Simulation summary

Formula & Case & Method & Remark & Barrier to hop into a neighbouring Hf vacancy [eV] \\
\hline
Ge substituting for Hf in amorphous Hf41Si11N48 & site average & RPBE on r2SCAN geometries & not checked against measurements; a learned potential made the glass; some hops end in hardly any well; sites were chosen for an easy hop of the host's atom & 0.60 \\